First-principles data

Q: What does MACE-MPA-0 (machine-learned potential) give for a neutral Pu-on-Na antisite (site 2 of 3) in Na5PuO6 in C2/m (36-atom cell, from the pure elements)?
A: The E_form is -4.9 eV.